r2SCAN+rVV10 predicts that CsRh6Te2 (P4/mmm) (remark: the magnetic order is undecided) has a highest magnetic moment on any atom of 1.05 μB, a magnetization of 0.00 T, an abs(P(EF)) of 0.00 % and an E(lowest non-FM order) − E(FM) of -1 meV per magnetic atom.
r2SCAN gives Ir10Cu2Au18Be10Al5 (I4/m) a crystal density of 15.52 g cm⁻³, an energy relative to competing phases of 10 meV/atom, a cohesive energy (E_coh) of 4.80 eV per atom and a density of states at the Fermi level of 0.18 per eV per atom.
r2SCAN predicts that Ti5Si2As2 (Cmce) has an elongation of the Wulff shape of 1.02, an ECS flatness of 1.45, a relative area of the most exposed facet family in the Wulff construction of 38 %, an area-weighted mean surface energy from the Wulff construction of 1.55 J/m^2, a formation energy ΔEf for a 5 nm crystallite of -0.770 eV per atom and a Wadell sphericity of the Wulff polyhedron of 0.90.
PBE0 gives β-Y2Si2O7 (C2/m) a net spin moment of 0.00 μB per atom.